Ba4Sr2Ca3(1 0 0) slab in No. 12, 9.4 Å film / MS1 (remark: doubtful: it includes the strain energy of another functional's geometry) / surface energy σ: 0.37 J/m^2